First-principles data

DFT (r2SCAN) gives orthorhombic Ba$_4$PdSi$_3$ (Pmm2) a Bader volume averaged over Ba sites of 31.3 Å3, a Bader volume averaged over Pd sites of 32.6 Å3 and a Bader volume averaged over Si sites of 32.6 Å3.
DFT (r2SCAN) gives K5MnH8 (Cmmm) a Bader volume averaged over K sites of 23.2 Å3, a Bader volume averaged over Mn sites of 12.5 Å3 and a Bader volume averaged over H sites of 15.0 Å3.
DFT (r2SCAN) gives orthorhombic Zr$_3$Pd$_3$Zn$_2$Al (Amm2) a Bader volume averaged over Zr sites of 14.5 Å3, a Bader volume averaged over Pd sites of 23.6 Å3, a Bader volume averaged over Zn sites of 15.8 Å3 and a Bader volume averaged over Al sites of 10.6 Å3.
r²SCAN+rVV10 gives C10H10F2O6 (P-1) a Bader volume averaged over C sites of 7.3 Å3, a Bader volume averaged over H sites of 5.7 Å3, a Bader volume averaged over O sites of 15.1 Å3 and a Bader volume averaged over F sites of 14.2 Å3.
DFT (r2SCAN) predicts that monoclinic Y$_2$Pd$_2$In$_3$ (C2/m) has a Bader volume averaged over Y sites of 17.0 Å3, a Bader volume averaged over Pd sites of 24.3 Å3 and a Bader volume averaged over In sites of 24.2 Å3.
DFT (r2SCAN) predicts that La3RhIn5 (P-62m) has a Bader volume averaged over La sites of 24.8 Å3, a Bader volume averaged over Rh sites of 24.6 Å3 and a Bader volume averaged over In sites of 28.5 Å3.
DFT (r2SCAN) gives orthorhombic Hf$_2$ZnGa (Amm2) a Bader volume averaged over Hf sites of 16.9 Å3, a Bader volume averaged over Zn sites of 18.6 Å3 and a Bader volume averaged over Ga sites of 20.4 Å3.
DFT (r2SCAN) gives CsLuTe3O8 (R-3) a Bader volume averaged over Cs sites of 35.4 Å3, a Bader volume averaged over Lu sites of 12.1 Å3, a Bader volume averaged over Te sites of 17.0 Å3 and a Bader volume averaged over O sites of 15.6 Å3.
DFT (r2SCAN) gives tetragonal Ba$_2$RhPtGa (P4/nmm) a Bader volume averaged over Ba sites of 29.8 Å3, a Bader volume averaged over Rh sites of 21.6 Å3, a Bader volume averaged over Pt sites of 40.5 Å3 and a Bader volume averaged over Ga sites of 25.6 Å3.
DFT (r2SCAN) gives tetragonal Y$_2$Pd$_4$GeSi$_3$ (P$\bar{4}$m2) a Bader volume averaged over Y sites of 15.4 Å3, a Bader volume averaged over Pd sites of 20.2 Å3, a Bader volume averaged over Ge sites of 16.4 Å3 and a Bader volume averaged over Si sites of 15.3 Å3.
r²SCAN+rVV10 predicts that K3TlIn2Cl6 (C2/m) has a Bader volume averaged over K sites of 21.1 Å3, a Bader volume averaged over Tl sites of 32.4 Å3, a Bader volume averaged over In sites of 31.5 Å3 and a Bader volume averaged over Cl sites of 35.9 Å3.
DFT (r2SCAN) predicts that tetragonal Y$_2$Cu$_3$Ga$_5$ (P$\bar{4}$m2) has a Bader volume averaged over Y sites of 16.2 Å3, a Bader volume averaged over Cu sites of 15.8 Å3 and a Bader volume averaged over Ga sites of 18.5 Å3.
r²SCAN+U predicts that Sr3CoTaO7 (Aea2) has a Bader volume averaged over Sr sites of 16.5 Å3, a Bader volume averaged over Co sites of 7.7 Å3, a Bader volume averaged over Ta sites of 8.8 Å3 and a Bader volume averaged over O sites of 13.7 Å3.
DFT (r2SCAN) gives monoclinic Rb$_2$(O$_2$)F$_2$ (P2$_1$/c) a Bader volume averaged over Rb sites of 26.7 Å3, a Bader volume averaged over O sites of 17.2 Å3 and a Bader volume averaged over F sites of 18.9 Å3.
DFT (r2SCAN) gives Na4NpS5 (I4/m) a Bader volume averaged over Na sites of 9.1 Å3, a Bader volume averaged over Np sites of 17.7 Å3 and a Bader volume averaged over S sites of 33.5 Å3.
DFT (r2SCAN) predicts that tetragonal BaCa$_4$Zn$_5$ (P4/mmm) has a Bader volume averaged over Ba sites of 29.4 Å3, a Bader volume averaged over Ca sites of 15.6 Å3 and a Bader volume averaged over Zn sites of 33.7 Å3.
DFT (r2SCAN) gives monoclinic Pd$_8$Ge$_2$Te (C2/m) a Bader volume averaged over Pd sites of 16.3 Å3, a Bader volume averaged over Ge sites of 12.2 Å3 and a Bader volume averaged over Te sites of 20.2 Å3.
DFT (r2SCAN) predicts that monoclinic Ca$_2$Ir$_3$O$_8$ (C2/m) has a Bader volume averaged over Ca sites of 12.6 Å3, a Bader volume averaged over Ir sites of 13.1 Å3 and a Bader volume averaged over O sites of 13.0 Å3.
DFT (r2SCAN) gives La2Au2Al (C2/m) a Bader volume averaged over La sites of 24.4 Å3, a Bader volume averaged over Au sites of 32.4 Å3 and a Bader volume averaged over Al sites of 12.9 Å3.
DFT (r2SCAN) gives tetragonal BaLaPt$_2$ (P4/mmm) a Bader volume averaged over Ba sites of 25.6 Å3, a Bader volume averaged over La sites of 20.1 Å3 and a Bader volume averaged over Pt sites of 29.8 Å3.
r²SCAN+rVV10 gives cubic BaSr$_3$Te$_4$ (Pm$\bar{3}$m) a Bader volume averaged over Ba sites of 27.6 Å3, a Bader volume averaged over Sr sites of 21.3 Å3 and a Bader volume averaged over Te sites of 54.5 Å3.
DFT (r2SCAN) predicts that ABW-type CsAlSiO$_4$ has a Bader volume averaged over Cs sites of 35.8 Å3, a Bader volume averaged over Al sites of 3.5 Å3, a Bader volume averaged over Si sites of 2.7 Å3 and a Bader volume averaged over O sites of 17.9 Å3.
DFT (r2SCAN) predicts that orthorhombic CaLa$_3$Cu$_2$ (Pmc2$_1$) has a Bader volume averaged over Ca sites of 16.9 Å3, a Bader volume averaged over La sites of 28.8 Å3 and a Bader volume averaged over Cu sites of 33.0 Å3.
DFT (r2SCAN) gives orthorhombic Pd$_8$In$_2$Sn (Immm) a Bader volume averaged over Pd sites of 17.4 Å3, a Bader volume averaged over In sites of 16.0 Å3 and a Bader volume averaged over Sn sites of 15.4 Å3.